Calculations on BaZnGa2Si in I-4m2 with GGA-PBEsol yield a formation energy from the elements of -0.35 eV/atom.